{"formula": "a free-standing (010) film of 6 cation layers cut from monoclinic (P21/c) ZrO2", "case": "with 2 NH3 taken up on each face per 27 Å² cell", "xc": "r2SCAN+rVV10", "remark": "not checked against measurements", "cation-plane spacing d(1–2), numbered from the outermost plane, mean of top and bottom [Å]": 2.617, "cation-plane spacing d(2–3), numbered from the outermost plane, mean of top and bottom [Å]": 2.625, "cation-plane spacing d(3–4), numbered from the outermost plane, mean of top and bottom [Å]": 2.614}
{"formula": "amorphous InGaZnO4 of low density (4.75 g/cm³)", "case": "In atom (bonded to 6 O; 3.77 Å from the defect) at interstitial H (charge -1; as a hydroxyl; nearest metals In at 2.5 Å, Zn at 2.5 Å, In at 2.8 Å, Ga at 2.9 Å and In at 3.0 Å)", "xc": "r²SCAN", "remark": "such values missed their lab check, which had only other elements; a learned potential made the glass; metals trap two of the electrons, and in HSE06 such forms are almost never as stable as charge +1; the sign means little, as η is near 1", "C_Q (e²qQ/h) of ¹¹⁵In [MHz]": 223, "electric field gradient asymmetry parameter": 0.93}
{"formula": "SiOCH, modeled as methylated amorphous SiO₂ with 2.8 Si-CH₃ and 1.4 OH per nm²", "case": "reaction O-[C3H9Si]* + TaCl5 → O-TaCl4* + [C3H9Si]Cl at a full inhibitor layer of (dimethylamino)trimethylsilane (bound by SiMe3(NMe2) + H* → SiC3H9* + C2H7N; 0.7 per nm²), supercell area of 1.45 nm²", "xc": "r2SCAN+rVV10", "remark": "one patch of a glass that a learned potential made; the slab may have a lower form", "Bader charge on the reacting O atom in the transition state [e]": -1.52, "Bader charge on the reacting Si atom in the transition state [e]": 2.86, "Bader charge on the reacting Ta atom in the transition state [e]": 2.67, "Bader charge on the reacting Cl atom in the transition state [e]": -0.62}
{"formula": "amorphous HfO₂ film surface with an areal OH density of 6.7/nm²", "case": "reaction O-H* + MoO2Cl2 → O-MoO2Cl* + HCl, supercell area of 1.19 nm²", "xc": "r2SCAN+rVV10", "remark": "this method missed its lab check on barriers; a lower path may exist; one patch of a glass that a learned potential made", "activation energy E_a referenced to the adsorbed state [eV]": 0.81, "TS energy relative to separated reactants [eV]": -1.11}
{"formula": "gas-phase abstraction from ScCl₃ by atomic hydrogen to form ScCl₂ and HCl", "xc": "transition-state theory with Eckart tunneling on PW6B95-D3(BJ)//ωB97X-D3(BJ)", "remark": "not checked against measurements; in ωB97M-V at 300 °C it's limited by the products' separation, so only an upper bound; overstated, as the saddle lies below the reactants", "log10 rate constant (cm3 molecule-1 s-1, 100 °C, high-P limit)": -17.3, "log10 rate constant (cm3 molecule-1 s-1, 200 °C, high-P limit)": -15.3, "log10 rate constant (cm3 molecule-1 s-1, 300 °C, high-P limit)": -14.0, "log10 rate constant (cm3 molecule-1 s-1, 400 °C, high-P limit)": -13.1}
{"formula": "amorphous Al₂O₃ film surface with an areal OH density of 7.2/nm²", "case": "full inhibitor layer of butyltrihydroxysilane (bound by Si(nBu)(OH)3 + OH* → SiC4H11O3* + H2O), surface cell area 1.11 nm², 3.6 molecules nm⁻²", "xc": "r2SCAN+rVV10", "remark": "one patch of a glass that a learned potential made; sensitive to the site; the slab has a lower form", "mean oxygen-aluminum bond length to the surface [Å]": 1.86, "average total Bader charge of the largest chemisorbed fragment of a molecule [e]": -0.88, "change in the cell's dipole moment from the uninhibited surface (positive if its positive end points outward) [e Å]": -0.14}
{"formula": "step from cyclo[CCCH₂CH₂CCHCH₂CH]* and O* (initial state) to cyclo[CCCH₂CH₂CCCH₂CH]* and OH* (final state) on the Ir(111) facet", "xc": "optB88-vdW//rev-vdW-DF2", "remark": "the same calculation in rev-vdW-DF2 missed its lab check", "activation energy relative to the separately adsorbed reactants [eV]": 1.44}
{"formula": "amorphous phase of TiO₂", "case": "reaction Ti-O + H2O → Ti-OH + H-O of one molecule with one Ti-O bond, lowest among the bonds of this kind examined", "xc": "r2SCAN+rVV10", "remark": "this method missed its lab check on reaction energies; a learned potential made the glass; the search is unsure in glasses with a metal; the attacked bond doesn't fully break", "reaction energy relative to the gas-phase molecule and the pristine glass (negative = exothermic) [eV]": -0.90}
{"formula": "bare Ru(0001)", "case": "methanethiol adsorbed, 1.01 nm² cell, gas at 10 Pa", "xc": "transition-state theory on r2SCAN+rVV10", "log10 θ_mol,eq (fractional, non-reactive) at 250 °C": 0.0}
{"formula": "adsorbed H₂O₂ on Si(111):CH₃ with every surface Si site bearing one CH₃", "case": "0.87 intact molecules per nm²", "xc": "RPBE-D3//r2SCAN+rVV10", "remark": "not checked against measurements; at best metastable, as a reacted form is lower in r2SCAN+rVV10", "adsorption energy, defined as E(adsorbate/surface) − E(surface) − E(free adsorbate) [eV]": -0.16}
{"formula": "Ti(CH3)2Cp adsorbed on Si-terminated TiSi(210) (axes b < c < a)", "xc": "RPBE//rev-vdW-DF2", "remark": "the same calculation in rev-vdW-DF2 missed its lab check", "formation energy relative to Ti(s), CH₄(g) and H₂(g) [eV]": 6.99}
{"formula": "bare Cu(111)", "case": "full inhibitor layer of 3-hexyne (bound by hexyne → C6H9* + ½ H2), 1.48 nm² cell, 2.7 molecules per nm²", "xc": "r2SCAN+rVV10", "remark": "this method missed its lab check on layers' densities and losses", "average energy change of the reaction per molecule [eV]": -0.81, "reaction energy for returning the most weakly bound molecule to the layer [eV]": -0.57}
{"formula": "gas-phase dissociative ionization e⁻ + Mo(O)MeCl → Mo(O)Me + Cl⁺ + 2 e⁻", "xc": "CCSD(T)//ωB97X-D3(BJ)", "remark": "not checked against measurements; some of this molecule's thresholds have a large triples correction", "thermodynamic threshold energy at 0 K [eV]": 17.55}
{"formula": "Si–Si bond rupture in aqueous medium with F⁻ as the etching species (silicon represented by the cluster SiH₂(OH)–SiH(SiH₃)₂)", "case": "associative attack at 1 molar etchant, with 3 more water molecules included explicitly", "xc": "LC-ωPBE-D3(BJ)/SMD//B3LYP-D4", "remark": "this method missed its lab check; in ωB97M-V/SMD it lies below a neighboring minimum, so is no barrier from that side", "G(TS2) − G(separated reactants) for the Si–Si bond-breaking step at 25 °C [kJ mol⁻¹]": 57.1}
{"formula": "oxygen interstitial (O_i) in a-In-Ga-Zn-O with In:Ga:Zn = 3:1:2", "case": "at a site where it rests at charge 0 as a peroxide ion, with O bonded to Ga at 1.86 Å, In at 2.27 Å, and O bonded to Zn at 2.02 Å, In at 2.32 Å, Fermi level at the conduction band minimum, against ½O2", "xc": "HSE06", "remark": "a learned potential made the glass; not checked against measurements, and a related check on crystals missed; one site in one model", "defect formation energy, q = 0 [eV]": 0.72, "defect formation energy, q = -2 [eV]": -0.26}
{"formula": "gaseous SeBr2", "case": "name: selenium dibromide", "xc": "ωB97X-D3(BJ)", "selenium–bromine distance (centre to ligand) [Å]": 2.291, "Br–Se–Br interatomic angle [degrees]": 101}